potassium strontium iron bromide KSrFeBr5 (C2/c, No. 15) | hybrid DFT (HSE06) | sizes of the largest moments within atomic spheres (Fe) 3.56 μB
Cu2FeV3(PO4)6 (P1) | hybrid DFT (HSE06) | sizes of the largest moments within atomic spheres (Fe) 4.05 μB | sizes of the largest moments within atomic spheres (V) 1.25 μB | sizes of the largest moments within atomic spheres (Cu) 0.81 μB